## Co4Ni2Pt3Cu (Cm)
DFT-HSE06 results
theoretical band gap: 0.0 eV

## Zr6FeBi2 (P31m), Sn atom occupying a Bi lattice site (Sn_{Bi}), 1/6 substitution
r2SCAN+SOC results
remark: doubtful: the cells may differ in a second way, such as a distortion that only some of them made, so their differences needn't come from the stated change
density of states within about 0.4 eV of the Fermi level: 0.874 states/eV per atom

## HfNi2As2 (P-3m1)
DFT-r2SCAN results
density of states within about 0.2 eV of the Fermi level: 0.551 states/eV per atom

## Ta4GeS7 (R3m), middle pair
rev-vdW-DF2 results
density of states within about 0.4 eV of the Fermi level: 0.565 states/eV per atom

## TiPt (Pnma), (001) surface, 5.4 Å film
TM results
remark: doubtful: it includes the strain energy of another functional's geometry
surface energy: 2.4 J/m2

## Ba3Au4 (R-3), neutral Ba vacancy, 28-atom cell, Au-rich
DFT-HSE06 results
remark: doubtful: it includes the strain energy of another functional's geometry
formation energy: 0.1 eV

## Ag2HgGeSOTe2 (P1)
DFT-r2SCAN results
remark: doubtful: it relaxed to a cell whose proportions differ from the given one's by over 8%
theoretical band gap: 0.1 eV

## MgHf2Ni4Al (P-3m1)
SevenNet-l3i5 (machine-learned potential) results
shear modulus (Hill average): 42.37 GPa
Young's modulus (Hill average): 116.4 GPa
elastic constant C11: 204.6 GPa
elastic constant C12: 127.1 GPa
elastic constant C13: 120.5 GPa
elastic constant C33: 233.6 GPa

## Ba2SnTe3(001) slab (C2/c), 9.0 Å thick film
DFT-PBEsol results
surface energy: 0.3 J/m2

## Hf3Ir2CuAl3 (P31m), In atom occupying an Ir lattice site (In_{Ir}), 1/6 substitution
DFT-PBEsol results
substitution energy: 2.6 eV

## MgLaIr2Ge2 (P-3m1)
DFT-PBEsol results
density of states within about 0.4 eV of the Fermi level: 0.480 states/eV per atom

## Ta2CrS6 (C2/m)
DFT-r2SCAN results
remark: doubtful: it includes the strain energy of another functional's geometry
formation energy: -1.1 eV/atom